[transition-state theory on rev-vdW-DF2//r2SCAN+rVV10] TiN(111) fully covered by NH groups sitting where the next N atoms would be, reaction N-H* + MoF6 → N-MoF5* + HF, 0.93 nm² supercell, gas pressure 10 Pa (remark: this method missed its lab check on sticking probabilities): log10 of the reverse rate constant in s⁻¹ at 250 °C = -3.1, log10 of the reactive uptake coefficient at 250 °C = -5.6